SrBi2Ta2O9 (100) on ZnSiAs2 (100)
functional: r²SCAN+rVV10
work of separation: 1.08 J/m²
smallest cross-interface atomic separation: 1.62 Å
interface dipole Δ: 1.11 eV